DFT results

According to PBE, FeB-type MnB in Pnma has a net magnetic moment μ of 0.9 μ_B/atom. In experiments on it, the saturation moment per atom is 0.96 μB (extrapolated to 0 K).

At the LDA level, ordered Ge$_{0.5}$Si$_{0.5}$O$_{2}$ in Cc, No. 9 (remark: doubtful) shows a directionally averaged hole effective mass (harmonic mean) of 3.859 m₀.